Calculated properties

| crystal | system | method | remark | ΔE_seg (bulk Ir substitutional reference, negative = exothermic segregation) [eV] |
|---|---|---|---|---|
| Sn-doped Σ7 (321)[-111] symmetric tilt grain boundary in fcc Ir | replacing the most tightly squeezed iridium atom, one solute atom for every 0.83 nm² | r2SCAN | this method missed its lab check | 0.23 |